Calculated properties

* gaseous AlCl3(NH3), name: amminetrichloroaluminium: G0W0@ωB97X-D3(BJ)//ωB97X-D3(BJ) (remark: not checked against measurements) ionisation energy of occupied level 8, counted from the highest, degenerate levels grouped 19.6 eV, ionisation energy of occupied level 9, counted from the highest, degenerate levels grouped 24.6 eV, ionisation energy of occupied level 10, counted from the highest, degenerate levels grouped 30.8 eV
* gaseous [InI3]2, name: indium triiodide dimer: G0W0@ωB97X-D3(BJ)//ωB97X-D3(BJ) (remark: not checked against measurements) ionisation energy of occupied level 8, counted from the highest, degenerate levels grouped 11.9 eV, ionisation energy of occupied level 9, counted from the highest, degenerate levels grouped 14.4 eV, ionisation energy of occupied level 10, counted from the highest, degenerate levels grouped 20.9 eV, ionisation energy of occupied level 11, counted from the highest, degenerate levels grouped 21.0 eV, ionisation energy of occupied level 12, counted from the highest, degenerate levels grouped 21.6 eV, ionisation energy of occupied level 13, counted from the highest, degenerate levels grouped 22.4 eV
* gaseous GaEt3, name: triethylgallium (TEGa): G0W0@ωB97X-D3(BJ)//ωB97X-D3(BJ) (remark: not checked against measurements) ionisation energy of occupied level 8, counted from the highest, degenerate levels grouped 25.1 eV, ionisation energy of occupied level 9, counted from the highest, degenerate levels grouped 25.2 eV
* gaseous GaH2(OEt), name: ethoxodihydridogallium: G0W0@ωB97X-D3(BJ)//ωB97X-D3(BJ) (remark: not checked against measurements) ionisation energy of occupied level 8, counted from the highest, degenerate levels grouped 15.8 eV, ionisation energy of occupied level 9, counted from the highest, degenerate levels grouped 16.7 eV, ionisation energy of occupied level 10, counted from the highest, degenerate levels grouped 20.2 eV, ionisation energy of occupied level 11, counted from the highest, degenerate levels grouped 23.8 eV, ionisation energy of occupied level 12, counted from the highest, degenerate levels grouped 26.5 eV, ionisation energy of occupied level 13, counted from the highest, degenerate levels grouped 30.3 eV
* gaseous GaMe2(Me-amd), name: (N,N'-dimethylacetamidinato)dimethylgallium: G0W0@ωB97X-D3(BJ)//ωB97X-D3(BJ) (remark: not checked against measurements) ionisation energy of occupied level 8, counted from the highest, degenerate levels grouped 13.7 eV, ionisation energy of occupied level 9, counted from the highest, degenerate levels grouped 14.2 eV, ionisation energy of occupied level 10, counted from the highest, degenerate levels grouped 14.5 eV, ionisation energy of occupied level 11, counted from the highest, degenerate levels grouped 14.6 eV, ionisation energy of occupied level 12, counted from the highest, degenerate levels grouped 14.8 eV, ionisation energy of occupied level 13, counted from the highest, degenerate levels grouped 15.7 eV
* gaseous AlCl2(OtBu), name: (tert-butoxo)dichloroaluminium: G0W0@ωB97X-D3(BJ)//ωB97X-D3(BJ) (remark: not checked against measurements) ionisation energy of occupied level 8, counted from the highest, degenerate levels grouped 13.5 eV, ionisation energy of occupied level 9, counted from the highest, degenerate levels grouped 13.8 eV, ionisation energy of occupied level 10, counted from the highest, degenerate levels grouped 14.4 eV, ionisation energy of occupied level 11, counted from the highest, degenerate levels grouped 15.0 eV, ionisation energy of occupied level 12, counted from the highest, degenerate levels grouped 15.8 eV, ionisation energy of occupied level 13, counted from the highest, degenerate levels grouped 16.5 eV
* gaseous GaCl3(NMe3), name: trichloro(trimethylamine)gallium: G0W0@ωB97X-D3(BJ)//ωB97X-D3(BJ) (remark: not checked against measurements) ionisation energy of occupied level 8, counted from the highest, degenerate levels grouped 14.6 eV, ionisation energy of occupied level 9, counted from the highest, degenerate levels grouped 15.1 eV, ionisation energy of occupied level 10, counted from the highest, degenerate levels grouped 15.5 eV, ionisation energy of occupied level 11, counted from the highest, degenerate levels grouped 17.4 eV, ionisation energy of occupied level 12, counted from the highest, degenerate levels grouped 18.2 eV, ionisation energy of occupied level 13, counted from the highest, degenerate levels grouped 21.4 eV
* gaseous SbH2(NEtMe), name: (ethylmethylamido)dihydridoantimony: G0W0@ωB97X-D3(BJ)//ωB97X-D3(BJ) (remark: not checked against measurements) ionisation energy of occupied level 8, counted from the highest, degenerate levels grouped 14.8 eV, ionisation energy of occupied level 9, counted from the highest, degenerate levels grouped 15.7 eV, ionisation energy of occupied level 10, counted from the highest, degenerate levels grouped 15.9 eV, ionisation energy of occupied level 11, counted from the highest, degenerate levels grouped 18.0 eV, ionisation energy of occupied level 12, counted from the highest, degenerate levels grouped 19.7 eV, ionisation energy of occupied level 13, counted from the highest, degenerate levels grouped 21.8 eV
* gaseous Mg(NHMe)(NEtMe), name: (ethylmethylamido)(methylamido)magnesium: G0W0@ωB97X-D3(BJ)//ωB97X-D3(BJ) (remark: not checked against measurements) ionisation energy of occupied level 8, counted from the highest, degenerate levels grouped 14.2 eV, ionisation energy of occupied level 9, counted from the highest, degenerate levels grouped 14.8 eV, ionisation energy of occupied level 10, counted from the highest, degenerate levels grouped 15.4 eV, ionisation energy of occupied level 11, counted from the highest, degenerate levels grouped 15.8 eV, ionisation energy of occupied level 12, counted from the highest, degenerate levels grouped 19.1 eV, ionisation energy of occupied level 13, counted from the highest, degenerate levels grouped 20.8 eV
* gaseous AlH3(SMe2), name: (dimethyl sulfide)trihydridoaluminium: G0W0@ωB97X-D3(BJ)//ωB97X-D3(BJ) (remark: not checked against measurements) ionisation energy of occupied level 8, counted from the highest, degenerate levels grouped 16.3 eV, ionisation energy of occupied level 9, counted from the highest, degenerate levels grouped 16.5 eV, ionisation energy of occupied level 10, counted from the highest, degenerate levels grouped 20.8 eV, ionisation energy of occupied level 11, counted from the highest, degenerate levels grouped 23.8 eV, ionisation energy of occupied level 12, counted from the highest, degenerate levels grouped 26.1 eV
* gaseous Sb(iPr)Cl2, name: dichloro(isopropyl)antimony: G0W0@ωB97X-D3(BJ)//ωB97X-D3(BJ) (remark: not checked against measurements) ionisation energy of occupied level 8, counted from the highest, degenerate levels grouped 14.1 eV, ionisation energy of occupied level 9, counted from the highest, degenerate levels grouped 14.6 eV, ionisation energy of occupied level 10, counted from the highest, degenerate levels grouped 15.3 eV, ionisation energy of occupied level 11, counted from the highest, degenerate levels grouped 15.9 eV, ionisation energy of occupied level 12, counted from the highest, degenerate levels grouped 17.6 eV, ionisation energy of occupied level 13, counted from the highest, degenerate levels grouped 19.9 eV
* gaseous MgH(iPr), name: hydrido(isopropyl)magnesium: G0W0@ωB97X-D3(BJ)//ωB97X-D3(BJ) (remark: not checked against measurements) ionisation energy of occupied level 8, counted from the highest, degenerate levels grouped 15.1 eV, ionisation energy of occupied level 9, counted from the highest, degenerate levels grouped 18.5 eV, ionisation energy of occupied level 10, counted from the highest, degenerate levels grouped 22.0 eV, ionisation energy of occupied level 11, counted from the highest, degenerate levels grouped 24.2 eV
* gaseous GaCl(AsH3), name: (arsine)chlorogallium: G0W0@ωB97X-D3(BJ)//ωB97X-D3(BJ) (remark: not checked against measurements) ionisation energy of occupied level 8, counted from the highest, degenerate levels grouped 23.8 eV, ionisation energy of occupied level 9, counted from the highest, degenerate levels grouped 26.2 eV, ionisation energy of occupied level 10, counted from the highest, degenerate levels grouped 26.5 eV
* gaseous AlMe2(nPr), name: dimethyl(propyl)aluminium: G0W0@ωB97X-D3(BJ)//ωB97X-D3(BJ) (remark: not checked against measurements) ionisation energy of occupied level 8, counted from the highest, degenerate levels grouped 13.8 eV, ionisation energy of occupied level 9, counted from the highest, degenerate levels grouped 15.1 eV, ionisation energy of occupied level 10, counted from the highest, degenerate levels grouped 15.6 eV, ionisation energy of occupied level 11, counted from the highest, degenerate levels grouped 19.2 eV, ionisation energy of occupied level 12, counted from the highest, degenerate levels grouped 21.7 eV, ionisation energy of occupied level 13, counted from the highest, degenerate levels grouped 24.6 eV
* gaseous MgCl(OiPr), name: chloro(isopropoxo)magnesium: G0W0@ωB97X-D3(BJ)//ωB97X-D3(BJ) (remark: not checked against measurements) ionisation energy of occupied level 8, counted from the highest, degenerate levels grouped 15.3 eV, ionisation energy of occupied level 9, counted from the highest, degenerate levels grouped 16.1 eV, ionisation energy of occupied level 10, counted from the highest, degenerate levels grouped 19.1 eV, ionisation energy of occupied level 11, counted from the highest, degenerate levels grouped 22.4 eV, ionisation energy of occupied level 12, counted from the highest, degenerate levels grouped 24.1 eV, ionisation energy of occupied level 13, counted from the highest, degenerate levels grouped 24.2 eV
* gaseous ZnMePh, name: methyl(phenyl)zinc: G0W0@ωB97X-D3(BJ)//ωB97X-D3(BJ) (remark: not checked against measurements) ionisation energy of occupied level 8, counted from the highest, degenerate levels grouped 13.5 eV, ionisation energy of occupied level 9, counted from the highest, degenerate levels grouped 14.2 eV, ionisation energy of occupied level 10, counted from the highest, degenerate levels grouped 14.6 eV, ionisation energy of occupied level 11, counted from the highest, degenerate levels grouped 15.2 eV, ionisation energy of occupied level 12, counted from the highest, degenerate levels grouped 16.4 eV, ionisation energy of occupied level 13, counted from the highest, degenerate levels grouped 16.7 eV
* gaseous In(CH2Ph)Cl2, name: (benzyl)dichloroindium: G0W0@ωB97X-D3(BJ)//ωB97X-D3(BJ) (remark: not checked against measurements) ionisation energy of occupied level 8, counted from the highest, degenerate levels grouped 12.5 eV, ionisation energy of occupied level 9, counted from the highest, degenerate levels grouped 13.2 eV, ionisation energy of occupied level 10, counted from the highest, degenerate levels grouped 14.1 eV, ionisation energy of occupied level 11, counted from the highest, degenerate levels grouped 14.4 eV, ionisation energy of occupied level 12, counted from the highest, degenerate levels grouped 14.7 eV, ionisation energy of occupied level 13, counted from the highest, degenerate levels grouped 14.8 eV
* gaseous ZnHPh, name: hydrido(phenyl)zinc: G0W0@ωB97X-D3(BJ)//ωB97X-D3(BJ) (remark: not checked against measurements) ionisation energy of occupied level 8, counted from the highest, degenerate levels grouped 14.7 eV, ionisation energy of occupied level 9, counted from the highest, degenerate levels grouped 15.3 eV, ionisation energy of occupied level 10, counted from the highest, degenerate levels grouped 16.9 eV, ionisation energy of occupied level 11, counted from the highest, degenerate levels grouped 17.0 eV, ionisation energy of occupied level 12, counted from the highest, degenerate levels grouped 17.1 eV, ionisation energy of occupied level 13, counted from the highest, degenerate levels grouped 17.3 eV
* gaseous SiH2(NH2)2, name: diaminosilane: G0W0@ωB97X-D3(BJ)//ωB97X-D3(BJ) (remark: not checked against measurements) ionisation energy of occupied level 8, counted from the highest, degenerate levels grouped 26.8 eV
* gaseous SnCl(OH)3, name: chlorotrihydroxotin: G0W0@ωB97X-D3(BJ)//ωB97X-D3(BJ) (remark: not checked against measurements) ionisation energy of occupied level 8, counted from the highest, degenerate levels grouped 25.3 eV, ionisation energy of occupied level 9, counted from the highest, degenerate levels grouped 31.1 eV
* gaseous ZnMe(CH2Ph), name: (benzyl)(methyl)zinc: G0W0@ωB97X-D3(BJ)//ωB97X-D3(BJ) (remark: not checked against measurements) ionisation energy of occupied level 8, counted from the highest, degenerate levels grouped 13.5 eV, ionisation energy of occupied level 9, counted from the highest, degenerate levels grouped 13.5 eV, ionisation energy of occupied level 10, counted from the highest, degenerate levels grouped 13.8 eV, ionisation energy of occupied level 11, counted from the highest, degenerate levels grouped 14.2 eV, ionisation energy of occupied level 12, counted from the highest, degenerate levels grouped 15.1 eV, ionisation energy of occupied level 13, counted from the highest, degenerate levels grouped 15.3 eV
* gaseous AlH2(NHtBu), name: (tert-butylamido)dihydridoaluminium: G0W0@ωB97X-D3(BJ)//ωB97X-D3(BJ) (remark: not checked against measurements) ionisation energy of occupied level 8, counted from the highest, degenerate levels grouped 14.0 eV, ionisation energy of occupied level 9, counted from the highest, degenerate levels grouped 14.7 eV, ionisation energy of occupied level 10, counted from the highest, degenerate levels grouped 15.3 eV, ionisation energy of occupied level 11, counted from the highest, degenerate levels grouped 15.7 eV, ionisation energy of occupied level 12, counted from the highest, degenerate levels grouped 16.2 eV, ionisation energy of occupied level 13, counted from the highest, degenerate levels grouped 18.5 eV
* gaseous Sn(tBu)(NMe2), name: (tert-butyl)(dimethylamido)tin: G0W0@ωB97X-D3(BJ)//ωB97X-D3(BJ) (remark: not checked against measurements) ionisation energy of occupied level 8, counted from the highest, degenerate levels grouped 14.6 eV, ionisation energy of occupied level 9, counted from the highest, degenerate levels grouped 14.9 eV, ionisation energy of occupied level 10, counted from the highest, degenerate levels grouped 15.1 eV, ionisation energy of occupied level 11, counted from the highest, degenerate levels grouped 15.3 eV, ionisation energy of occupied level 12, counted from the highest, degenerate levels grouped 16.4 eV, ionisation energy of occupied level 13, counted from the highest, degenerate levels grouped 17.8 eV
* gaseous AlMe2(iPr), name: isopropyldimethylaluminium: G0W0@ωB97X-D3(BJ)//ωB97X-D3(BJ) (remark: not checked against measurements) ionisation energy of occupied level 8, counted from the highest, degenerate levels grouped 14.0 eV, ionisation energy of occupied level 9, counted from the highest, degenerate levels grouped 15.0 eV, ionisation energy of occupied level 10, counted from the highest, degenerate levels grouped 15.3 eV, ionisation energy of occupied level 11, counted from the highest, degenerate levels grouped 18.8 eV, ionisation energy of occupied level 12, counted from the highest, degenerate levels grouped 21.8 eV, ionisation energy of occupied level 13, counted from the highest, degenerate levels grouped 22.1 eV